Calculated properties

compound & space group & case & theory & remark & result \\
\hline
calcium copper oxide (CaCu6O8) & Fm-3m & - & PBEsol & - & density of states within about 0.4 eV of the Fermi level 0.483 states/eV per atom \\
BaCaSrFeO6 & I-4 & - & MS-PBEl & - & density of states within about 0.4 eV of the Fermi level 0.388 states/eV per atom; spin polarisation near the Fermi level -75.24 %; largest spin moment on one atom 2.310 μB \\
A15 Mo3Al & Pm-3n & Re_{Mo} center, 1 in 24 & HSE06 & - & density of states within about 0.4 eV of the Fermi level 0.380 states/eV per atom \\
Mn5Si3-type Nb5Si3 & - & Cu_{Si} center, 1 in 12 & HSE06 & doubtful: the average over energy may be far from the value at the Fermi level itself, and can even change the other way & density of states within about 0.4 eV of the Fermi level 0.461 states/eV per atom \\
Ag-Al compound Ag3Al5 & P4mm & Ge_{Al} center (site 5 of 5), 1 in 20 & PBEsol & - & density of states within about 0.4 eV of the Fermi level 0.337 states/eV per atom \\
Pd-Cu-Au compound Pd3Cu2Au3 & Amm2 & - & LDA & - & density of states within about 0.4 eV of the Fermi level 0.573 states/eV per atom \\
Ir-Rh-Co-Al compound IrRhCoAl3 & P4mm & Ag_{Ir} center, 1 in 4 & optPBE-vdW & - & density of states within about 0.4 eV of the Fermi level 0.372 states/eV per atom; spin polarisation near the Fermi level 12.20 %; net spin moment of the cell 2.23 μB; largest spin moment on one atom 0.586 μB \\
Cu2ZnGeS2Te2 & Fmm2 & - & r2SCAN & - & density of states within about 0.4 eV of the Fermi level 0.116 states/eV per atom \\